With HSE06, we obtain for AgNb3O28ReY11 (space group P1) a calculated SOC-corrected band gap of 1.94 eV, a D_calc of 5.72 g/cm^3 and an energy above the convex hull of competing phases of 34 meV atom⁻¹.